Task: estimate the r2SCAN+rVV10 result for Fe(110) on top of Si3N4(10−10) (β-silicon nitride structure) (remark: this method failed its lab check).
Answer: work of separation 2.95 J/m2, W_ad (capped at 2γ_metal) 2.95 J/m2 and contact angle θ 88 deg

Task: estimate the r2SCAN+rVV10 result for a cubic Ir(111)/orthorhombic Al2TiO5(010) stack (remark: this method failed a lab check: work of separation).
Answer: work of separation 1.21 J/m2